First-principles data

[PBEsol on r2SCAN geometries] AlNi (Pm-3m, cubic), manganese diffusing by the vacancy mechanism, substituting for Ni, as a complex with a vacant Ni site (remark: not checked against measurements; an upper bound; activation energies built on it missed their lab check): migration barrier (in all three dimensions) = 2.68 eV, top of the highest hop in which the guest moves (above the lowest guest-vacancy pair) = 2.27 eV